First-principles data

Formula  Case  Theory  Remark  Activation barrier from the separately adsorbed reactants [eV]
Rh(CH2CHCH2)2* + O* → Rh(CH2CHCH2)(CH2CHCH)* + OH* step on the (111) surface of Rh  -  r2SCAN+rVV10//rev-vdW-DF2  the same calculation in rev-vdW-DF2 missed its lab check; the slab's lower magnetic state isn't used  1.58
reaction Ti(NH)Cl2* + H* → Ti(NH)Cl* + HCl* on the N/Ti-terminated TiN(100) surface  -  optB88-vdW//rev-vdW-DF2  the same calculation in rev-vdW-DF2 missed its lab check; the path may rise further; a much lower path may exist; only an estimate, as no saddle converged; a reactant or product has no intact minimum  2.64
the reaction WBr2* + H* → WBr* + HBr* on Si-terminated tetragonal WSi2(112)  -  r2SCAN+rVV10//rev-vdW-DF2  the same calculation in rev-vdW-DF2 missed its lab check; only an estimate, as no saddle converged  1.87
the reaction Ru(EtCp)(dmpd)* + H* → Ru(dmpd)* + EtCpH* on Ru(0001) precovered with 5.0 H per nm²  1.59 nm² cell, EtCpH: 1-ethylcyclopentadiene, dmpd: 2,4-dimethylpentadienyl  optB88-vdW//rev-vdW-DF2  the same calculation in rev-vdW-DF2 missed its lab check on clean surfaces' barriers; the search may have missed a lower arrangement of the layer; the path may rise further; only an estimate, as no saddle converged  1.00
the reaction cyclo[CCH(O)CHCHCHCH]* + O* → cyclo[CCH(O)CCHCHCH]* + OH* on Mo(111)  -  rev-vdW-DF2  this method missed its lab check  1.57
step in which surface-bound Al(CH3CH(CH2)CH3)3 and TiBr4 react to leave Al(CH3CH(CH2)CH3)3Br and TiBr3 bound to the aluminum-terminated (110) face of gamma-TiAl  -  RPBE//rev-vdW-DF2  may include the slab's own magnetism; the saddle is only one stage's, and another may be higher; DFT didn't follow the whole path  0.36
elementary step *CH + *O → *C + *OH over Ir(211)  -  rev-vdW-DF2  this method missed its lab check  1.35
the reaction Al(C2H5)3* + RuCl2(CO)3* → Al(C2H5)3Cl* + RuCl(CO)3* on Al-terminated RuAl(100)  -  optB88-vdW//rev-vdW-DF2  the same calculation in rev-vdW-DF2 missed its lab check; only an estimate, as no saddle converged  0.21
conversion of Al(N(CH3)2)2* and NiCl2* into Al(N(CH3)2)2Cl* and NiCl* on aluminum/nickel-terminated NiAl(110)  -  r2SCAN+rVV10//rev-vdW-DF2  the same calculation in rev-vdW-DF2 missed its lab check; a lower minimum lies just before the saddle; the top lies below the separated reactants or products  -0.31
reaction TaCp(CO)4* + H* → Ta(CO)4* + CpH* on Si-terminated TaSi2(10-12)  -  r2SCAN+rVV10//rev-vdW-DF2  the same calculation in rev-vdW-DF2 missed its lab check; the surface itself rearranges; a lower path, on which other bonds change too, may exist; DFT didn't follow the whole path  1.78
SiH4_ads + F_ads → SiH3_ads + HF_ads on the Si termination of hexagonal MoSi2(10-11)  -  r2SCAN+rVV10//rev-vdW-DF2  the same calculation in rev-vdW-DF2 missed its lab check  1.68
the reaction Al(C2H5)3* + IrF6* → Al(C2H5)3F* + IrF5* on Al/Ir-terminated IrAl(110)  -  rev-vdW-DF2  this method missed its lab check; a bond is so stretched that an adsorbate may be little more than its pieces; the surface itself rearranges; the barrier may be far too high, as the path may not begin at the reactant's lowest pose; only an estimate, as no saddle converged  0.76
Langmuir–Hinshelwood step Si2H6* + F* → SiH3SiH2* + HF* on the Si termination of RhSi(011) (structure type MnP, lattice constants b < a < c)  -  optB88-vdW//rev-vdW-DF2  the same calculation in rev-vdW-DF2 missed its lab check; the barrier may be far too high, as the path may not begin at the reactant's lowest pose; probably too high; only an estimate, as no saddle converged  1.07
NCHO* + O* → NCO* + OH* step on the (111) surface of Cu  -  RPBE//rev-vdW-DF2  -  1.03
surface reaction NH3_ads + F_ads → NH2_ads + HF_ads on Al-terminated Al3Ta(110)  -  RPBE//rev-vdW-DF2  a lower minimum lies just before the saddle  1.36
Si2H6* + Cl* -> SiH3SiH2* + HCl* step on the Ru/Si-terminated CsCl-type RuSi(110) slab  -  rev-vdW-DF2  this method missed its lab check; an adsorbate has partly split; the top lies below the separated reactants or products  0.76